Simulation summary

1. Sm3Sc(HO2)(SeO4)4(OH)3·4H2O in No. 1: r2SCAN+rVV10 bulk modulus B_0 50 GPa
2. Rh2In2Sb in P21/m: r2SCAN bulk modulus B_0 126 GPa